Simulation summary

According to r2SCAN ΔSCF on r2SCAN+rVV10 geometries, a surface Ru atom (bonded to 2 H and 9 Ru, and to Hf of the adsorbate; level with the adsorbate-free surface's top heavy atom; one of 2 alike) beside intact adsorbed Hf(NMe2)4 on H/Ru(0001) (1 ML, fcc hollow) (coverage 0.99 per nm²) (remark: its lab check passed, but had no case like this; partly dissociated, with a bond stretched by over 18%; a bond of the surface opens) has a Ru 3d5/2 binding energy (referenced to the Fermi level, calibrated to one measured line) of 279.69 eV, a Ru 3d5/2 binding energy shift relative to the substrate peak of -0.30 eV, an initial-state contribution to the substrate-referenced ruthenium 3d5/2 binding-energy shift of -0.29 eV and a final-state contribution to the Ru 3d5/2 core-level shift relative to the substrate peak of -0.01 eV.